Crystal	Space group	Functional	Elastic constant C13 [GPa]	Elastic constant C33 [GPa]	Elastic constant C44 [GPa]	Poisson's ratio (Hill average)	Longitudinal speed of sound in a polycrystal [km/s]	Transverse speed of sound in a polycrystal [km/s]
trigonal MgCdZnSe3	P3m1	GGA-PBEsol	36.89	92.71	14.57	0.351	4.023	1.928